AmSiF7 in P21 by DFT-r2SCAN -> magnetisation 0.59 T
MgCr2Al10 in Cmcm by DFT-r2SCAN -> magnetisation 0.28 T, spin polarisation at Fermi level -34 %
Ba3YGa2O8 in C2/m by DFT-r2SCAN -> magnetisation 0.051 T
Sr16Fe16O43 in P-1 by r2SCAN+U -> magnetisation 0.20 T, spin polarisation at Fermi level 28 %
CaYNiS3 in Cmcm by DFT-r2SCAN -> magnetisation 0.095 T, spin polarisation at Fermi level -100 %
Ce4RhBr5 in C2/m by r2SCAN+U -> magnetisation 0.016 T, spin polarisation at Fermi level 42 %
NbV6Sn6 in P6/mmm by DFT-r2SCAN -> magnetisation 0.054 T, spin polarisation at Fermi level 25 %
Hf4C2Se in R-3m by DFT-r2SCAN -> magnetisation 0.032 T, spin polarisation at Fermi level 37 %
NaAgMoBr6 in P-31c by r2SCAN+U+rVV10 -> magnetisation 0.093 T
Eu3SnI8 in R-3m by r2SCAN+rVV10 -> magnetisation 0.48 T
CsCl-type NpAs in Pm-3m by DFT-r2SCAN -> magnetisation 1.01 T, spin polarisation at Fermi level 96 %
Rb2MnI2Cl4 in I4/mmm by r2SCAN+U+rVV10 -> magnetisation 0.13 T